DFT results

At the r²SCAN0 level, Ba24TiSi7O40 (I-4m2) shows a ρ of 5.81 g/cm³ and an energy relative to the most stable decomposition products of 2 meV/atom.
At the r²SCAN level, orthorhombic YAsTe (Pnma) shows a ρ of 6.33 g/cm³, an energy relative to the most stable decomposition products of -13 meV/atom and an atomization energy per atom of 4.45 eV/atom.
According to r²SCAN, trigonal La$_9$Co$_2$Pb$_3$ (P$\bar{3}$m1) has a ρ of 7.60 g/cm³, an energy relative to the most stable decomposition products of 22 meV/atom, an atomization energy per atom of 4.26 eV/atom and a density of states at the Fermi energy of 0.79 per eV per atom.
According to r²SCAN, monoclinic CaPt$_2$In$_3$ (C2/m) has a ρ of 9.57 g/cm³, an energy relative to the most stable decomposition products of 92 meV/atom, an atomization energy per atom of 4.12 eV/atom and a density of states at the Fermi energy of 0.40 per eV per atom.
According to HSE, triclinic La$_8$V$_7$TcO$_{32}$ (P1) has a ρ of 5.14 g/cm³ and an energy relative to the most stable decomposition products of 30 meV/atom.
At the r²SCAN+rVV10 level, tetragonal ordered Mg$_{0.25}$Zn$_{0.75}$Te (I$\bar{4}$2m) shows a ρ of 5.15 g/cm³, an energy relative to the most stable decomposition products of 13 meV/atom and an atomization energy per atom of 2.74 eV/atom.
According to r²SCAN, orthorhombic TaBe (Cmcm) has a ρ of 12.09 g/cm³, an energy relative to the most stable decomposition products of 13 meV/atom, an atomization energy per atom of 6.09 eV/atom and a density of states at the Fermi energy of 0.60 per eV per atom.
At the r²SCAN+rVV10 level, CaZn2N2 (P-3m1) shows a ρ of 5.44 g/cm³, an energy relative to the most stable decomposition products of -108 meV/atom and an atomization energy per atom of 3.63 eV/atom.
According to r²SCAN, Co15GaB16 (Cm) has a ρ of 7.57 g/cm³, an energy relative to the most stable decomposition products of 66 meV/atom, an atomization energy per atom of 5.60 eV/atom and a density of states at the Fermi energy of 0.33 per eV per atom.
At the r²SCAN+U level, monoclinic Fe$_2$Te$_4$O$_{11}$ (P2$_1$/c) shows a ρ of 5.39 g/cm³ and an energy relative to the most stable decomposition products of -3 meV/atom.
At the r²SCAN level, M-type GdTaO$_4$ shows a ρ of 8.81 g/cm³, an energy relative to the most stable decomposition products of -58 meV/atom and an atomization energy per atom of 7.40 eV/atom.
According to r²SCAN, cubic Pt$_6$InSn (Fm$\bar{3}$m) has a ρ of 17.97 g/cm³, an energy relative to the most stable decomposition products of -2 meV/atom, an atomization energy per atom of 5.39 eV/atom and a density of states at the Fermi energy of 0.55 per eV per atom.
According to r²SCAN+rVV10, Li2CdSnS4 (Pmn21) has a ρ of 3.45 g/cm³, an energy relative to the most stable decomposition products of -11 meV/atom and an atomization energy per atom of 3.55 eV/atom.
According to r²SCAN, monoclinic NiIrGe$_2$ (P2$_1$/m) has a ρ of 11.22 g/cm³, an energy relative to the most stable decomposition products of 15 meV/atom, an atomization energy per atom of 5.19 eV/atom and a density of states at the Fermi energy of 0.21 per eV per atom.
At the HSE level, monoclinic GaZr$_7$Mo$_8$O$_{32}$ (C2) shows a ρ of 6.65 g/cm³.
At the r²SCAN level, monoclinic Na$_5$BiO$_5$ (C2/m) shows a ρ of 4.46 g/cm³, an energy relative to the most stable decomposition products of -24 meV/atom and an atomization energy per atom of 3.50 eV/atom.
According to r²SCAN, Y31HfAg32 (Im-3m) has a ρ of 7.00 g/cm³, an energy relative to the most stable decomposition products of 11 meV/atom, an atomization energy per atom of 3.84 eV/atom and a density of states at the Fermi energy of 0.59 per eV per atom.
At the r²SCAN level, monoclinic PaVO$_5$ (C2/c) shows a ρ of 5.04 g/cm³, an energy relative to the most stable decomposition products of -15 meV/atom and an atomization energy per atom of 6.78 eV/atom.
According to r²SCAN, L21 GdAu$_2$In has a ρ of 12.92 g/cm³, an energy relative to the most stable decomposition products of -31 meV/atom, an atomization energy per atom of 4.06 eV/atom and a density of states at the Fermi energy of 0.41 per eV per atom.
According to r²SCAN, CuW23N48 (C222) has a ρ of 5.50 g/cm³, an energy relative to the most stable decomposition products of 284 meV/atom, an atomization energy per atom of 5.96 eV/atom and a density of states at the Fermi energy of 0.09 per eV per atom.
At the r²SCAN+rVV10 level, monoclinic ZnC$_2$O$_4$ (P2$_1$/c) shows a ρ of 3.62 g/cm³, an energy relative to the most stable decomposition products of 85 meV/atom and an atomization energy per atom of 5.44 eV/atom.
According to r²SCAN, LiNb15N16 (Fmm2) has a ρ of 7.98 g/cm³, an energy relative to the most stable decomposition products of 49 meV/atom, an atomization energy per atom of 6.75 eV/atom and a density of states at the Fermi energy of 0.24 per eV per atom.
According to r²SCAN+rVV10, SrSb2P (C2/m) has a ρ of 5.17 g/cm³, an energy relative to the most stable decomposition products of 94 meV/atom, an atomization energy per atom of 3.35 eV/atom and a density of states at the Fermi energy of 0.13 per eV per atom.
At the r²SCAN level, monoclinic Pd$_5$Ge (C2/m) shows a ρ of 11.20 g/cm³, an energy relative to the most stable decomposition products of -14 meV/atom, an atomization energy per atom of 4.37 eV/atom and a density of states at the Fermi energy of 0.48 per eV per atom.
At the r²SCAN level, monoclinic Hf$_4$Ir$_2$In$_5$ (P2/m) shows a ρ of 12.11 g/cm³, an energy relative to the most stable decomposition products of 29 meV/atom, an atomization energy per atom of 5.27 eV/atom and a density of states at the Fermi energy of 0.35 per eV per atom.
According to r²SCAN, monoclinic La$_4$Ag$_3$Ga (C2/m) (spin-unpolarized) has a ρ of 6.87 g/cm³, an atomization energy per atom of 3.74 eV/atom and a density of states at the Fermi energy of 0.936 per eV per atom.
At the optB86b-vdW level, tetragonal Pb$_2$IBrF$_2$ (P4/nmm) shows a ρ of 7.49 g/cm³ and an energy relative to the most stable decomposition products of 0 meV/atom.
At the r²SCAN level, triclinic ScAl$_7$V$_{24}$O$_{72}$ (P$\bar{1}$) shows a ρ of 2.83 g/cm³, an energy relative to the most stable decomposition products of 6 meV/atom and an atomization energy per atom of 5.99 eV/atom.
At the GGA-PBEsol level, ZrCu2P2 (P-3m1) shows a ρ of 6.20 g/cm³, an energy relative to the most stable decomposition products of -36 meV/atom and a density of states at the Fermi energy of 0.14 per eV per atom.
At the r²SCAN+rVV10 level, alpha-KNO3 (Pnma) shows a ρ of 2.26 g/cm³, an energy relative to the most stable decomposition products of 7 meV/atom and an atomization energy per atom of 3.96 eV/atom. Experimentally, KNO3 (Pnma) has a density of 2.105 g/cm³ (niter, aragonite type, 299 K, X-ray) and a cohesive energy of 1804.1 kJ/mol, or 3.7396 eV per atom (enthalpy of atomisation at 298.15 K).
According to r²SCAN, La3BiO6 (I213) has a ρ of 6.60 g/cm³, an energy relative to the most stable decomposition products of 46 meV/atom and an atomization energy per atom of 6.16 eV/atom.
According to r²SCAN, rhombohedral Fe$_2$Rh$_2$Ga (R$\bar{3}$m) has a ρ of 9.71 g/cm³, an energy relative to the most stable decomposition products of 103 meV/atom, an atomization energy per atom of 4.95 eV/atom and a density of states at the Fermi energy of 0.48 per eV per atom.